| crystal | case | method | remark | ¹⁷O NMR quadrupolar coupling parameter C_Q [MHz] | quadrupolar asymmetry parameter η$_{Q}$ |
|---|---|---|---|---|---|
| a-InGaZnO (In:Ga:Zn = 5:1:6) | O atom (bonded to 2 In and 2 Zn; 2.65 Å from the defect) at an O vacancy holding one H (charge -1; as H on metal; the missing O was bonded to 1 In and 3 Zn; nearest metals Zn at 1.6 Å, Zn at 1.8 Å, In at 2.0 Å, Zn at 2.2 Å and Zn at 3.1 Å) | DFT (r2SCAN) | such values missed their lab check; a learned potential made the glass; it may ionize in a larger cell; metals trap two of the electrons, and in HSE06 such forms are almost never as stable as charge +1 | 1.99 | 0.26 |